Calculated properties

compound	space group	functional	bulk over shear modulus	longitudinal sound speed [km/s]	transverse sound speed [km/s]	mean sound speed [km/s]	Debye temperature [K]	minimum lattice thermal conductivity [W/(m K)]
Ce2WN4	I4/mmm, #139	r²SCAN	1.86	6.22	3.48	3.88	482	1.3